First-principles data

compound, space group, theory, electronic DOS in a window of about ±0.2 eV centered on the Fermi energy [states/eV per atom]
Rb2TlScCl6, P4/mmm, r2SCAN, 0.162